Simulation summary

compound, space group, system, functional, atomic volume [Å³/atom]
SnSiO4, Cmmm, +1.5% biaxial strain in the (010) plane, PET-MAD-S 1.6 (machine-learned potential), 10.1
rhombohedral Al2PSb, R3m, Pm order with 50% unlike pairs, SevenNet-0+D3(BJ) (machine-learned potential), 23.9